According to transition-state theory on optB88-vdW//r2SCAN+rVV10, the reaction [C4H9O3P]H* + HfCp(NMe2)3 → [C4H9O3P]Hf(C5H5)(NMe2)2* + HNMe2 (HfCp(NMe2)3 = (cyclopentadienyl)tris(dimethylamido)hafnium) at a full inhibitor layer of butylphosphonic acid (bound by BuPO3H2 + OH* → PC4H10O3* + H2O; 3.4 per nm²), less one molecule per cell, on amorphous SiO2 surface with an OH density of 4.1 nm⁻² (cell footprint 1.45 nm², gas pressure set to 10 Pa) (remark: not checked against measurements; an upper limit; one patch of a glass that a learned potential made; the slab has a lower form; with estimated vibrations) has a log10 of the net turnover frequency in s⁻¹ at 150 °C, neglecting competing reactions of 4.1, a log10 of the net turnover frequency in s⁻¹ at 250 °C, neglecting competing reactions of 4.1 and a log10 of the net turnover frequency in s⁻¹ at 350 °C, neglecting competing reactions of 4.0.